- La8RuRh5 [I-4, tetragonal]: DFT-r2SCAN average La Bader charge 1.22 e, average Ru Bader charge -1.69 e, average Rh Bader charge -1.61 e